{"formula": "Ba3Zn4Ga2", "sg": "C2/m", "xc": "r2SCAN meta-GGA", "enthalpy of formation [eV atom⁻¹]": -0.31}
{"formula": "Mg3Pt2", "sg": "P-3m1", "xc": "r2SCAN meta-GGA", "density of states at the Fermi level [per eV per atom]": 0.37}
{"formula": "RhPt6Cu", "sg": "C2/m, No. 12", "xc": "r2SCAN meta-GGA", "Drude plasma frequency [eV]": 4.43, "rms electron group velocity at EF [×10⁵ m/s]": 2.90, "figure of merit ρ0λ [×10⁻¹⁶ Ω m²]": 8.53, "minimum plasma frequency [eV]": 4.30, "maximum plasma energy ħω_p [eV]": 4.51, "resistivity × MFP along the best axis [×10⁻¹⁶ Ω m²]": 8.15}
{"formula": "PdPtCu4", "sg": "Cmcm, No. 63", "xc": "r2SCAN meta-GGA", "450 nm reflectance [%]": 56, "550 nm reflectance [%]": 62, "633 nm reflectance [%]": 64, "650 nm reflectance [%]": 64}